Computed values

OH-terminated α-Al<sub>2</sub>O<sub>3</sub>(0001) with a bridging-OH coverage of 15.3 per nm², reaction O-H* + Al(OiPr)3 → O-Al(OiPr)2* + iPrOH (first ligand exchange), 1.37 nm² cell by transition-state theory on RPBE//r²SCAN+rVV10 (remark: r2SCAN+rVV10 missed its lab check on barriers; the products lie above the transition state) → common logarithm of the rate constant in s⁻¹ for the adsorbed reactant to cross the barrier at 100 °C 9.5, common logarithm of the rate constant in s⁻¹ for the adsorbed reactant to cross the barrier at 200 °C 10.2, common logarithm of the rate constant in s⁻¹ for the adsorbed reactant to cross the barrier at 300 °C 10.6, common logarithm of the rate constant in s⁻¹ for the adsorbed reactant to cross the barrier at 400 °C 11.0
amorphous Si3N4 with 4.3 NH2 and 4.3 NH per nm², etch step (*N)3SiF + HF(g) + NH3(g) → (*N)2SiF2 + *NH + NH3(g) (HF breaking the Si-N back bond, with NH3 as the proton's relay), at the Si that starts bonded to F at 1.61, N at 1.74, N at 1.74 and N at 1.75 Å, whose 1.74 Å bond breaks, 1.16 nm² cell by rev-vdW-DF2//r²SCAN+rVV10 (remark: not checked against measurements; its edge-sharing tetrahedra may be unusually reactive; one patch of a glass that a learned potential made; one site of one small amorphous model; the surface is metastable, as it has a lower form) → ΣE(isolated products) − ΣE(isolated reactants) -1.03 eV, reaction energy from separated reactants to adsorbed products -1.25 eV, desorption energy of the gas-phase product 0.22 eV
Zr–O bond cleavage by HF in the zirconium silicate cluster model Zr(OH)<sub>3</sub>-OSi(OH)<sub>3</sub> in aqueous solution, 3 further explicit waters, etchant at 1 mol/L, a path on which the metal first binds the new group by LC-ωPBE-D3(BJ)/SMD//B3LYP-D4 (remark: this method missed its lab check; the change with temperature is unreliable; the metal has fewer neighbors than in many solids, so may react far more easily than its film; the metal may hold too few waters; ωB97M-V's barriers on metals are below measured ones; forms with a further bridge, which can be much lower, were left out) → log10 of the reaction rate per bond in 1/s from the Eyring equation at 80 °C with 1 M etchant 4.7
aqueous species Pb(NO<sub>3</sub>)(H<sub>2</sub>O)<sub>4</sub>⁺, roughly square pyramidal, singlet, ligand bound by 1 O; ligand, in any protonation state: nitrate by B3LYP-D4/C-PCM with no outer waters → highest normal-mode frequency (harmonic) 3822 1/cm